crystal  space group  theory  remark  result
tetragonal CdZnTe2 (100) [zincblende (110)]/tetragonal CuInS2 (110) interface  -  r2SCAN+rVV10 with HSE06 band edges  -  valence band offset (film relative to the substrate) 0.0543 eV; conduction band offset (film relative to the substrate) 0.395 eV
bcc Nb (110)/rhombohedral GeTe (11-20) interface  -  r2SCAN+rVV10 with HSE06 band edges  this method failed a lab check: a barrier's change between two metals on one substrate  Schottky barrier height for electrons 0.459 eV
Fm-3m Pt(111) on P-31m CdAs2O6(10-10), fit 2  -  r2SCAN+rVV10  -  shortest interfacial contact distance 2.01 Å; dipole-induced potential shift at the interface -1.61 eV
Pm-3m CsAu(110) on F-43m InAs(110)  -  r2SCAN+rVV10 with HSE06 band edges  -  valence band offset (film relative to the substrate) -0.363 eV; conduction band offset (film relative to the substrate) 0.416 eV
Im-3m Na(100) on Pnma FeB(210)  -  r2SCAN+rVV10  -  work per unit area to separate the interface into two free surfaces 1.35 J/m^2; shortest interfacial contact distance 2.64 Å; Φ(film) − Φ(substrate) -2.45 eV
P-3m1 SnS2(0001) on P63/mmc InSe(0001)  -  r2SCAN+rVV10 with HSE06 band edges  -  valence band offset (film relative to the substrate) -1.45 eV; conduction band offset (film relative to the substrate) -0.292 eV
chalcopyrite MgGeP2 (110)/tetragonal CuGaSe2 (110) stack  -  r2SCAN+rVV10  -  work per unit area to separate the interface into two free surfaces 1.52 J/m^2; shortest interfacial contact distance 2.22 Å; dipole-induced potential shift at the interface -0.181 eV
F-43m LiZnP(110) on I-42d ZnSnP2(110)  -  r2SCAN+rVV10  -  work per unit area to separate the interface into two free surfaces 1.64 J/m^2; shortest interfacial contact distance 2.38 Å; dipole-induced potential shift at the interface -0.851 eV
α-BiTaO4 (010)/trigonal MgBe2N2 (0001) stack  -  r2SCAN+rVV10  -  work per unit area to separate the interface into two free surfaces 0.437 J/m^2; shortest interfacial contact distance 1.66 Å; dipole-induced potential shift at the interface -1.21 eV
ZrSiSe/monolayer GaSe junction  -  r2SCAN+rVV10  -  unrelaxed W_sep 0.244 J/m^2; interfacial spacing 3.46 Å; contact work function 4.96 eV; shift of the vacuum level caused by the 2D overlayer -0.0353 eV
tetragonal V8N (110)/orthorhombic PbZrO3 (001) stack  -  r2SCAN+rVV10  this method failed a lab check: work of separation  work per unit area to separate the interface into two free surfaces 2.69 J/m^2
InGa2N3  Cmc21  hybrid DFT (HSE06)  -  N_v*K* (electrons, HSE06) 0.9; minimum eigenvalue of the electron effective mass tensor at the HSE06 level 0.17 m_0; HSE06 electron effective mass along the heaviest direction 0.18 m_0; smallest HSE06 direct gap between the first and second conduction bands near the band edge 2.64 eV; assured electron complexity factor (HSE06) 0.9; assured DOS mass m_d* for electrons from HSE06 0.17 m_0